Calculated properties

Within WC, Zr substituting for Ti in TiAl7 in P2/m (1 in 4) (remark: doubtful: it includes the strain energy of another functional's geometry) is found to have a substitution energy of -0.1 eV. The Li_Zn defect (site 1 of 3) in Ca₂Zn₄InGa₃ in C222 (1 in 12) was studied in PET-OMat-S (machine-learned potential), where its substitution energy equals 0.0 eV. Within r2SCAN+D3(BJ), the I_Cl defect in N₅S₅Cl in C2/c (1 in 4) is found to have a substitution energy of 0.6 eV. Within HSE06, In substituting for Al in AgAl in Fd-3m (1 in 16) is found to have a substitution energy of 0.2 eV. W substituting for Ni in B2 NiAl in Pm-3m (1 in 16) was studied in vdW-DF-cx (remark: doubtful: it includes the strain energy of another functional's geometry), where its substitution energy equals 2.5 eV. Within PET-OMAD-S+D3(BJ) (machine-learned potential), the Sn_As defect (site 6 of 6) in In₂Ga₂PAs₃ in Pm (1 in 12) is found to have a substitution energy of 1.2 eV. The Ba_Sr defect in Sr₆TiO₈ in Fm3̄m (1 in 12) was studied in MACE-MPA-0 (machine-learned potential), where its substitution energy equals 0.8 eV. Within r²SCAN, the In_Cd defect (site 6 of 6) in CdS in Cm (1 in 18) (remark: doubtful) is found to have a substitution energy of 1.0 eV. The Cd_Mg defect (14-fold site) in Mg₈YZn₄ in I4/mmm (1 in 32) was studied in LDA (remark: doubtful: it includes the strain energy of another functional's geometry), where its substitution energy equals -0.2 eV. The Sn_Al defect (next to 4 Al and 8 Pt) in Pt₄CuAl₃ in C2/m (1 in 12) was studied in BEEF-vdW, where its substitution energy equals 2.4 eV. A vanadium dopant on a Sn site in Ag₂FeSnSe₄ in Pmn2₁ (1 in 4) was studied in PBEsol (remark: doubtful: it includes the strain energy of another functional's geometry), where its substitution energy equals 0.0 eV. Within r²SCAN, the Sn_Ge defect in Ti₂MoGe₂Si₄ in C222 (1 in 8) is found to have a substitution energy of 1.1 eV. Within r2SCAN+D3(BJ)-ATM, V substituting for Ta in a sheet of Ta2CS2 (1 in 14) is found to have a substitution energy of 0.6 eV. Within PBEsol, the In_Sn defect in Nb₄SnC₂P in P6̄m2 (1 in 4) is found to have a substitution energy of 0.1 eV. The Mg_Zn defect (site 3 of 3) in Sr₂Pd₄Zn₅ in Fmmm (1 in 15) was studied in PET-OMat-S (machine-learned potential), where its substitution energy equals 0.2 eV. Within vdW-DF-cx, the Cu_Au defect in Sc₃NiAu₂ in P4/mmm (1 in 8) (remark: doubtful: it includes the strain energy of another functional's geometry) is found to have a substitution energy of 1.1 eV. Within OFR2, the P_C defect in TiNb₃CN₃ in Pm3̄m (1 in 4) (remark: doubtful: it includes the strain energy of another functional's geometry) is found to have a substitution energy of 2.2 eV. Within WC, the Si_Al defect (next to 4 N) in Al₅N₄As in Cm (1 in 15) (remark: doubtful: it includes the strain energy of another functional's geometry) is found to have a substitution energy of 1.4 eV. The Sr_Rb defect (5-fold site) in Rb₂SiS₃ in C2/m (1 in 12) was studied in r²SCAN, where its substitution energy equals 0.5 eV. Within r²SCAN, the Au_Pt defect (next to 8 Ni and 4 Pt) in Pt₃Ni₅ in Cmmm (1 in 12) is found to have a substitution energy of 0.6 eV. Within HSE06, the Bi_Si defect in Ta₄SiSe₈ in F4̄3m (1 in 4) is found to have a substitution energy of -0.4 eV. The Si_Ge defect (4-fold site) in La₂Au₄GaGe₃ in C222 (1 in 9) was studied in PBEsol, where its substitution energy equals -0.1 eV. C substituting for B in SrIr2B2 in Fddd (1 in 12) was studied in PET-OMat-S (machine-learned potential), where its substitution energy equals 1.6 eV. Within SevenNet-0 (machine-learned potential), the O_F defect (site 1 of 3) in MgAu₂F₈ in C2/m (1 in 24) (remark: doubtful: it includes the strain energy of another functional's geometry) is found to have a substitution energy of 2.5 eV. The Cl_Se defect (site 5 of 7) in W₃MoSe₇Te in Pm (1 in 28) was studied in r2SCAN+D3(BJ)+SOC (remark: doubtful: it includes the strain energy of another functional's geometry), where its substitution energy equals 1.1 eV. B on the Zn site (site 1 of 2) in ordered Mg0.5Zn0.5O in No. 51 (1 of 8 replaced) was studied in PET-MAD-S 1.6 (machine-learned potential), where its substitution energy equals 2.2 eV. The La_Ba defect (7-fold site) in Ba₂SnBi₂ in Cc (1 in 12) was studied in N12 (remark: doubtful: it includes the strain energy of another functional's geometry), where its substitution energy equals 0.1 eV. The Al_Co defect (next to 8 Co, 2 Nb and 2 W) in TiNbWCo₉ in Amm2 (1 in 18) was studied in LDA (remark: doubtful: it includes the strain energy of another functional's geometry), where its substitution energy equals -0.3 eV. Within SevenNet-l3i5+D3(BJ) (machine-learned potential), the As_Si defect (site 2 of 4) in ordered Sn₀.₄Ge₀.₂Si₀.₄ in P1 (1 in 12) is found to have a substitution energy of 0.3 eV. Within r2SCAN+rVV10, the Ni_Ru defect (next to 7 Al, 6 Ru and 1 Ta) in TaRu₆Al₅ in C2/m (1 in 18) (remark: doubtful: it includes the strain energy of another functional's geometry) is found to have a substitution energy of -0.1 eV. Within LDA, the Au_Ru defect in RuSn₂ in I4/mcm (1 in 8) (remark: doubtful: it includes the strain energy of another functional's geometry) is found to have a substitution energy of -0.1 eV. Within r2SCAN+rVV10, Tl substituting for Sn in α-SnO in P4/nmm (1 in 16) is found to have a substitution energy of 0.5 eV.